Computed values

DFT-PBEsol run on GaGeV6 in Pm-3 finished: density of states N(E) averaged over approximately EF ± 0.2 eV = 1.621 states/eV per atom, spin polarization around the Fermi energy = -10.04 %, largest local spin magnetic moment μ_spin = 0.168 μ_B
DFT (LDA) run on ReSe2Te2W in P3m1 finished: density of states N(E) averaged over approximately EF ± 0.2 eV = 0.603 states/eV per atom
DFT (LDA) run on Ta3W2 in Fmmm finished: density of states N(E) averaged over approximately EF ± 0.2 eV = 0.839 states/eV per atom
DFT-PBEsol run on BaMgBiCl in P4/nmm finished: density of states N(E) averaged over approximately EF ± 0.2 eV = 0.276 states/eV per atom